We ran r2SCAN+rVV10 on a SrSn2Ge2(10-11) slab (P-3m1) (film thickness 10.6 Å) (remark: doubtful) and found that its density of states within about 0.2 eV of the Fermi level is 0.386 states/eV per atom.